We ran r²SCAN on a (10-10) slab of Y3PtPd2Sn3 (space group P-62m) (6.4 Å thin film) and found that its specific surface energy is 1.34 J/m².
We ran r2SCAN+SOC on a (100) slab of Ta4Ga2N (space group Pbam) (10.8 Å thin film) (remark: doubtful: it includes the strain energy of another functional's geometry) and found that its specific surface energy is 2.81 J/m².
When a (11-20) slab of Sc2ZrN2 (space group R-3m) (6.4 Å thin film) is calculated with r2SCAN+SOC (remark: doubtful: it includes the strain energy of another functional's geometry), the specific surface energy is 2.16 J/m².
We ran MACE-MPA-0 (machine-learned potential) on the (100) surface of ErSF (space group P4/nmm) (5.6 Å film) (remark: not the ground state) and found that its specific surface energy is 0.73 J/m².
When a (110) slab of MgSc4Al5 (space group P4/mmm) (8.9 Å thin film) is calculated with HSE (remark: doubtful: it includes the strain energy of another functional's geometry), the specific surface energy is 1.16 J/m².
We ran PET-MAD-S 1.6 (machine-learned potential) on the (110) surface of Ca3Ga4Si2 (space group C2/m) (7.8 Å film) and found that its specific surface energy is 1.12 J/m².
We ran GGA-PBEsol on a (001) slab of GdRuO4 (space group P2_1/c) (7.2 Å thin film) (remark: not the ground state; doubtful) and found that its specific surface energy is 0.98 J/m².
When a (010) slab of ordered MoSi0.5Ge1.5 (space group Cm) (4.9 Å thin film) is calculated with GGA-PBEsol, the specific surface energy is 2.19 J/m².